Compound, Symmetry, System, Functional, Remark, "Binding energy of interstitial P to the vacancy (positive if they attract, without zero-point energy) [eV]", "Binding energy of interstitial P to the vacancy (positive if they attract, with zero-point energy from r2SCAN) [eV]"
NiSi, "Pnma, no. 62", "P trapped at a vacancy of Si, P next to 6 Ni and 2 Si", RPBE on rescaled r²SCAN geometries, not checked against measurements, 3.83, 3.84